single germanium vacancy near the boundary between SiO2 and (110) Si0.75Ge0.25 pseudomorphically strained to silicon, 6.8 angstroms inside the Si0.75Ge0.25 from interface 1, at a site with 1 Ge and 3 Si bonds | HSE06 (remark: one site in one model; a nearby site is lower; a lower state of another sort isn't counted; this method missed its lab check) | trap energy ET − EV for the 0/-1 transition, with respect to the Si0.75Ge0.25 valence band: 0.49 eV | CTL (0/-1) depth below the Si0.75Ge0.25 CBM: 0.40 eV | thermodynamic transition level ε(0/-1) relative to the valence band maximum of amorphous SiO2: 4.32 eV | energy from the 0/-1 transition level up to the amorphous SiO2 CBM: 3.15 eV | trap energy ET − EV for the -1/-2 transition, with respect to the Si0.75Ge0.25 valence band: 0.52 eV | CTL (-1/-2) depth below the Si0.75Ge0.25 CBM: 0.37 eV